crystal & system & theory & remark & result \\
\hline
Ba/W co-substituted Pca2₁ HfO$_{2}$ (Ba on 3.12% of cation sites, W on 3.12% of cation sites) & no applied stress, Hf$_{30}$BaWO$_{64}$ quasirandom supercell (one configuration), homogeneous reversal via polar-spacer layer interchange & HSE06 on r²SCAN+rVV10 geometries & not checked against measurements; may be too low, as this method's own top may lie elsewhere & switching barrier 28.3 meV per formula unit \\
o-Hf$_{0.5}$Zr$_{0.5}$O$_{2}$ (Pca2₁, polar) & +1% biaxially strained (011) film, disorder represented by a single Hf$_{16}$Zr$_{16}$O$_{64}$ SQS, concerted polarization flip along the tetragonal pathway & LDA & not checked against measurements & switching barrier 63.9 meV per formula unit; spontaneous polarization (half the charge switched along c) 54.5 μC/cm² \\
wurtzite AlN co-doped with Zn (16.7% of cation sites) and Zr (16.7% of cation sites) & (0001) film, +1% biaxial strain, Al$_{32}$Zn$_{8}$Zr$_{8}$N$_{48}$ SQS cell, homogeneous polarization switching via the h-BN-like structure & PBEsol & not checked against measurements & switching barrier 220.1 meV per formula unit; energy of the reversed state relative to the start, with the dopants left in place -7.6 meV per formula unit; spontaneous polarization (half the charge switched along c) 111.8 μC/cm² \\
wurtzite AlN co-doped with Zn (8.33% of cation sites) and Zr (8.33% of cation sites) & (0001) film, -1% biaxial strain, Al$_{40}$Zn$_{4}$Zr$_{4}$N$_{48}$ SQS cell, homogeneous polarization switching via the h-BN-like structure & LDA & not checked against measurements & switching barrier 402.1 meV per formula unit; energy of the reversed state relative to the start, with the dopants left in place 1.7 meV per formula unit; spontaneous polarization (half the charge switched along c) 131.4 μC/cm² \\
polar orthorhombic (Pca21) Hf0.5Zr0.5O2 with Y on 6.25% of the cation sites and Ta on 6.25% of the cation sites & (001) film at 0% biaxial strain, one quasi-random Hf14Zr14Y2Ta2O64 cell, lowest unconstrained path found for polarization reversal in 32 formula units & HSE06 on r²SCAN+rVV10 geometries & not checked against measurements & switching barrier 39.7 meV per formula unit \\
polar orthorhombic (Pca21) ZrO2 & (011) film at -1% biaxial strain, uniform polarization reversal through the tetragonal structure & PBEsol & not checked against measurements & switching barrier 40.0 meV per formula unit; spontaneous polarization (half the charge switched along c) 56.6 μC/cm² \\
polar Pca2₁ Hf$_{0.5}$Zr$_{0.5}$O$_{2}$ containing Be on 3.12% of cation sites together with compensating O-site vacancies on 1.56% of O sites & +2% biaxially strained (111) film, disorder represented by a single Zr$_{16}$Hf$_{15}$BeO$_{63}$ SQS, concerted polarization flip along the tetragonal pathway & HSE06 on r²SCAN+rVV10 geometries & not checked against measurements & switching barrier 33.8 meV per formula unit \\
Ba/Mo co-substituted Pca2₁ HfO$_{2}$ (Ba on 3.12% of cation sites, Mo on 3.12% of cation sites) & no applied stress, Hf$_{30}$BaMoO$_{64}$ quasirandom supercell (one configuration), homogeneous reversal via polar-spacer layer interchange & PBEsol & not checked against measurements; the band's highest image may be no saddle & switching barrier 58.2 meV per formula unit \\